r2SCAN meta-GGA predicts that Zn4As2P (Fd-3m) has an ε_2^inter(3 eV) of 12 and an ε_2^inter(5 eV) of 11. r2SCAN meta-GGA gives Ga₅Ir₂Sr₅ (No. 12) an ε_2^inter(3 eV) of 6.8 and an ε_2^inter(5 eV) of 3.1. r2SCAN meta-GGA gives Au2Zn (Cmcm) an ε_2^inter(3 eV) of 7.1 and an ε_2^inter(5 eV) of 4.6. r2SCAN meta-GGA predicts that Ni₅Ti₃ (No. 72) has an ε_2^inter(3 eV) of 24 and an ε_2^inter(5 eV) of 11. r2SCAN meta-GGA gives CuPd₂Mn (No. 123) an ε_2^inter(3 eV) of 12 and an ε_2^inter(5 eV) of 5.8. r2SCAN meta-GGA gives Al₃Rh₂Ru (No. 123) an ε_2^inter(3 eV) of 11 and an ε_2^inter(5 eV) of 5.4. r2SCAN meta-GGA predicts that Sc₄NSe₃ (No. 65) has an ε_2^inter(0.5 eV) of 33, an ε_2^inter(0.75 eV) of 28, an ε_2^inter(1 eV) of 18, an ε_2^inter(1.25 eV) of 11, an ε_2^inter(1.5 eV) of 11 and an ε_2^inter(2 eV) of 6.3. r2SCAN meta-GGA predicts that AgAu2 (I41/amd) has an ε_2^inter(0.5 eV) of 66, an ε_2^inter(0.75 eV) of 25, an ε_2^inter(1 eV) of 9.0, an ε_2^inter(1.25 eV) of 4.4, an ε_2^inter(1.5 eV) of 2.6 and an ε_2^inter(2 eV) of 1.2. r2SCAN meta-GGA predicts that Ag₅RhLa₆ (No. 65) has an ε_2^inter(3 eV) of 9.1 and an ε_2^inter(5 eV) of 5.6. r2SCAN meta-GGA predicts that Zn₂NiV (No. 123) has an ε_2^inter(0.5 eV) of 49, an ε_2^inter(0.75 eV) of 29, an ε_2^inter(1 eV) of 29, an ε_2^inter(1.25 eV) of 29, an ε_2^inter(1.5 eV) of 31 and an ε_2^inter(2 eV) of 23. r2SCAN meta-GGA gives Zn₂Zr₆Sc (No. 12) an ε_2^inter(0.5 eV) of 85, an ε_2^inter(0.75 eV) of 51, an ε_2^inter(1 eV) of 37, an ε_2^inter(1.25 eV) of 31, an ε_2^inter(1.5 eV) of 31 and an ε_2^inter(2 eV) of 23. r2SCAN meta-GGA predicts that Pd3CuAl4 (P4/mmm) has an ε_2^inter(3 eV) of 12 and an ε_2^inter(5 eV) of 5.5. r2SCAN meta-GGA predicts that PdNiW (No. 63) has an ε_2^inter(0.5 eV) of 58, an ε_2^inter(0.75 eV) of 38, an ε_2^inter(1 eV) of 35, an ε_2^inter(1.25 eV) of 30, an ε_2^inter(1.5 eV) of 24 and an ε_2^inter(2 eV) of 29. r2SCAN+rVV10 gives SrSbAs (No. 11) an ε_2^inter(0.5 eV) of 23, an ε_2^inter(0.75 eV) of 21, an ε_2^inter(1 eV) of 19, an ε_2^inter(1.25 eV) of 30, an ε_2^inter(1.5 eV) of 12 and an ε_2^inter(2 eV) of 6.7. r2SCAN meta-GGA gives Al₆PdY₂ (No. 164) an ε_2^inter(0.5 eV) of 71, an ε_2^inter(0.75 eV) of 39, an ε_2^inter(1 eV) of 37, an ε_2^inter(1.25 eV) of 34, an ε_2^inter(1.5 eV) of 32 and an ε_2^inter(2 eV) of 21. r2SCAN meta-GGA gives GaInRh (No. 62) an ε_2^inter(0.5 eV) of 33, an ε_2^inter(0.75 eV) of 21, an ε_2^inter(1 eV) of 21, an ε_2^inter(1.25 eV) of 19, an ε_2^inter(1.5 eV) of 18 and an ε_2^inter(2 eV) of 18. r2SCAN+rVV10 gives La5GaTe4 (I4/m) an ε_2^inter(3 eV) of 4.4 and an ε_2^inter(5 eV) of 7.8. r2SCAN meta-GGA predicts that NiCu3 (Fm-3m) has an ε_2^inter(3 eV) of 8.4 and an ε_2^inter(5 eV) of 5.3. r2SCAN meta-GGA gives Ta4NbRh5 (P4/mmm) an ε_2^inter(3 eV) of 19 and an ε_2^inter(5 eV) of 13. r2SCAN meta-GGA gives In₄Ca₉H (No. 87) an ε_2^inter(3 eV) of 5.9 and an ε_2^inter(5 eV) of 4.1. r2SCAN+rVV10 gives Ag₅SiTe₆ (No. 12) an ε_2^inter(3 eV) of 11 and an ε_2^inter(5 eV) of 6.6. r2SCAN meta-GGA gives In₂Pt₄Ba₃ (No. 12) an ε_2^inter(0.5 eV) of 53, an ε_2^inter(0.75 eV) of 38, an ε_2^inter(1 eV) of 24, an ε_2^inter(1.25 eV) of 18, an ε_2^inter(1.5 eV) of 16 and an ε_2^inter(2 eV) of 13. r2SCAN meta-GGA predicts that SnGa₆Mg (No. 123) has an ε_2^inter(0.5 eV) of 238, an ε_2^inter(0.75 eV) of 122, an ε_2^inter(1 eV) of 93, an ε_2^inter(1.25 eV) of 70, an ε_2^inter(1.5 eV) of 45 and an ε_2^inter(2 eV) of 23. r2SCAN meta-GGA predicts that AuPtRhTi (No. 119) has an ε_2^inter(0.5 eV) of 38, an ε_2^inter(0.75 eV) of 31, an ε_2^inter(1 eV) of 38, an ε_2^inter(1.25 eV) of 31, an ε_2^inter(1.5 eV) of 26 and an ε_2^inter(2 eV) of 31.